Simulation summary

Compound; Symmetry; Theory; Shear modulus μ [GPa]; Young's modulus [GPa]
TlScSe2; R-3m; r²SCAN+rVV10; 30; 75